Simulation summary

We ran transition-state theory on r2SCAN+rVV10 on the reaction O-[C3H9Si]* + Si2Cl6 → O-Si(SiCl3)Cl2* + [C3H9Si]Cl at a full inhibitor layer of (dimethylamino)trimethylsilane (bound by SiMe3(NMe2) + H* → SiC3H9* + C2H7N; 2.8 per nm²) on amorphous SiO2 surface with an OH density of 4.1 nm⁻² (1.45 nm² cell, gas at 10 Pa) (remark: not checked against measurements; an unconfirmed saddle; one patch of a glass that a learned potential made; the slab has a lower form; with estimated vibrations) and found that its Arrhenius parameter E_a for the rate constant from the adsorbed state at 400 °C is 2.11 eV, its log10 of the prefactor of the reaction from the adsorbed state in s⁻¹ at 400 °C is 11.5, its log10(k/s⁻¹) from the adsorbed state at 400 °C is -4.3, its base-10 logarithm of the reverse rate coefficient in s⁻¹ at 400 °C is -0.9 and its log10 of the fraction of impinging molecules that react at 400 °C is -18.5.